An O atom (bonded to 1 In, 2 Ga and 1 Zn; 2.70 Å from the defect) at interstitial H (charge +1; as a hydroxyl; nearest metals Zn at 2.3 Å, Ga at 2.4 Å, Zn at 2.8 Å, Zn at 2.9 Å and Zn at 3.1 Å) in reduced-density amorphous InGaZnO$_4$ (ρ = 5.53 g cm⁻³) was studied in HSE06 on r2SCAN geometries (remark: such values missed their lab check; a learned potential made the glass), where its ¹⁷O QCC (C_Q) equals -4.08 MHz.
Within LAK on r2SCAN geometries, an O atom (neighbours Zn at 1.95 Å (which has 4 O), Zn at 1.98 Å (4 O), Zn at 2.09 Å (3 O), Zn at 2.09 Å (5 O); 2.67 Å from the defect) at interstitial H (charge -1; as H on metal; nearest metals Zn at 1.7 Å, Zn at 1.8 Å, Zn at 1.9 Å, Ga at 3.1 Å and Ga at 3.5 Å) in amorphous gallium zinc oxide with an atomic Ga:Zn ratio of 2:1 (remark: such values missed their lab check; a learned potential made the glass; usually not the lowest form at this charge; includes a lasting rearrangement of the glass) is found to have a ¹⁷O QCC (C_Q) of 2.85 MHz and a quadrupole asymmetry parameter η of 0.52.
An O atom (bonded to 2 In and 1 Ga at 2.02 to 2.07 Å) in amorphous indium gallium oxide with an atomic In:Ga ratio of 1:2 (quenched, defect-free, sample ID 1) was studied in r²SCAN (remark: such values missed their lab check; a learned potential made the glass), where its ¹⁷O QCC (C_Q) equals 5.34 MHz and its quadrupole asymmetry parameter η equals 0.41.
An O atom (bonded to 1 In, 1 Ga and 2 Zn at 1.96 to 2.21 Å) in amorphous In-Ga-Zn-O (In:Ga:Zn = 2:3:1) (quenched, defect-free, sample ID 2) was studied in HSE06 on r2SCAN geometries (remark: such values missed their lab check; a learned potential made the glass), where its ¹⁷O QCC (C_Q) equals -2.32 MHz.